DFT results

amorphous In-Ga-Zn oxide (In:Ga:Zn = 4:1:1), In atom (bonded to 6 O; 3.89 Å from the defect) at an O vacancy holding one H (charge -1; as H on metal; the missing O was bonded to 1 In and 2 Ga; nearest metals Zn at 1.7 Å, In at 1.8 Å, In at 2.3 Å, In at 2.4 Å and Ga at 3.5 Å) by r2SCAN meta-GGA (remark: not checked against measurements; a learned potential made the glass; metals trap two of the electrons, and in HSE06 such forms are almost never as stable as charge +1; without the cell's charged background, about 0.2 eV higher per unit of positive charge; with the core hole its sign may differ) → In 1s binding energy shift without final-state effects, relative to the In average in the defect-free film -0.14 eV, In 1s BE shift (initial state only, same atom, defective minus pristine) 0.09 eV